Computed values

1. Al2In2PAsSb2 [Cm]: DFT-r2SCAN density 4.689 g cm⁻³, ⟨dNN⟩ 2.543 angstrom, a-axis lattice constant 14.29 angstrom, unit-cell parameter b 4.279 angstrom, cell parameter along the c axis 7.443 angstrom, cell angle beta (conventional cell) 99.91 deg
2. Pd3Cu2In intermetallic [P-6m2]: DFT-r2SCAN density 10.28 g cm⁻³, ⟨dNN⟩ 2.656 angstrom, a-axis lattice constant 2.838 angstrom, cell parameter along the c axis 12.99 angstrom, mean distance d_avg of the 12 nearest atoms from the Pd site 2.781 angstrom
3. HfRu4Pt intermetallic [F-43m]: DFT-r2SCAN density 13.97 g cm⁻³, ⟨dNN⟩ 2.662 angstrom, a-axis lattice constant 7.178 angstrom, mean distance d_avg of the 6 nearest atoms from the Ru site 2.538 angstrom
4. Sn3SiS8 [P-4]: DFT-r2SCAN density 3.284 g cm⁻³, ⟨dNN⟩ 2.291 angstrom, a-axis lattice constant 5.775 angstrom, cell parameter along the c axis 9.711 angstrom, mean bond length at the Si site for 4-fold coordination 2.131 angstrom, mean bond length at the Sn site for 4-fold coordination 2.413 angstrom
5. lead strontium sulfide PbSr3S4 [P4/mmm]: DFT-HSE06 density 4.554 g cm⁻³, ⟨dNN⟩ 3.000 angstrom, a-axis lattice constant 4.254 angstrom, cell parameter along the c axis 12.05 angstrom, mean distance d_avg of the 6 nearest atoms from the Pb site 3.009 angstrom
6. half-Heusler ScPtSb [F-43m], -3% (110) biaxial strain: DFT-r2SCAN density 9.715 g cm⁻³, ⟨dNN⟩ 2.685 angstrom, shortest bond length from Sc to its first coordination sphere 2.683 angstrom, distance from Sc to its farthest first-shell neighbor 2.757 angstrom, lattice strain Δd/d0 of the (110) planes 2.362 %
7. GeSi6C [P-42m]: DFT-r2SCAN density 3.003 g cm⁻³, ⟨dNN⟩ 2.136 angstrom, a-axis lattice constant 5.198 angstrom, cell parameter along the c axis 5.181 angstrom, mean distance d_avg of the 4 nearest atoms from the Ge site 2.354 angstrom
8. lutetium tantalum sulfide LuTaS4 [P2/c]: DFT-HSE06 density 6.318 g cm⁻³, ⟨dNN⟩ 2.430 angstrom, a-axis lattice constant 6.163 angstrom, unit-cell parameter b 6.600 angstrom, cell parameter along the c axis 6.417 angstrom, cell angle beta (conventional cell) 102.9 deg
9. yttrium aluminum nitride Y5AlN6 [Cmmm]: DFT-r2SCAN density 5.543 g cm⁻³, ⟨dNN⟩ 2.274 angstrom, a-axis lattice constant 4.836 angstrom, unit-cell parameter b 14.24 angstrom, cell parameter along the c axis 4.832 angstrom, mean distance d_avg of the 6 nearest atoms from the Y site 2.422 angstrom
10. Cu2HgSnSeSTe2 [P1]: DFT-r2SCAN density 6.381 g cm⁻³, ⟨dNN⟩ 2.449 angstrom, a-axis lattice constant 5.984 angstrom, unit-cell parameter b 5.987 angstrom, cell parameter along the c axis 7.218 angstrom, mean bond length at the Se site for 4-fold coordination 2.546 angstrom
11. TaCuZn2 intermetallic [P4/mmm]: DFT-r2SCAN density 11.05 g cm⁻³, ⟨dNN⟩ 2.603 angstrom, a-axis lattice constant 2.812 angstrom, cell parameter along the c axis 7.129 angstrom, mean distance d_avg of the 12 nearest atoms from the Ta site 2.815 angstrom
12. tin telluride SnTe [P3m1]: r2SCAN+rVV10 density 5.726 g cm⁻³, ⟨dNN⟩ 2.952 angstrom, a-axis lattice constant 4.190 angstrom, mean distance d_avg of the 3 nearest atoms from the Te site 2.952 angstrom [experiment: SnTe (cubic, Fm-3m): density = 6.45 g/cm³]
13. MgLaNO [P4/mmm]: DFT-HSE06 density 5.272 g cm⁻³, ⟨dNN⟩ 2.329 angstrom, a-axis lattice constant 3.615 angstrom, cell parameter along the c axis 4.658 angstrom, mean distance d_avg of the 6 nearest atoms from the La site 2.480 angstrom
14. Ti2ZnSn intermetallic [I-4m2]: DFT-r2SCAN density 6.678 g cm⁻³, ⟨dNN⟩ 2.784 angstrom, a-axis lattice constant 3.937 angstrom, cell parameter along the c axis 8.977 angstrom, mean distance d_avg of the 12 nearest atoms from the Zn site 2.918 angstrom
15. zirconium aluminum carbide Zr2AlC [R-3m]: DFT-r2SCAN density 5.313 g cm⁻³, ⟨dNN⟩ 2.483 angstrom, a-axis lattice constant 3.316 angstrom, cell parameter along the c axis 21.80 angstrom, mean distance d_avg of the 12 nearest atoms from the Al site 3.179 angstrom [experiment: Zr2AlC (P63/mmc): density = 5.3 g/cm³ (theoretical density from lattice parameters)]
16. Hf3ZrCN3 [Pm-3m], -0.8% (110) biaxial strain: DFT-r2SCAN density 11.98 g cm⁻³, ⟨dNN⟩ 2.266 angstrom, shortest bond length from Hf to its first coordination sphere 2.266 angstrom, distance from Hf to its farthest first-shell neighbor 2.281 angstrom, lattice strain Δd/d0 of the (110) planes 0.476 %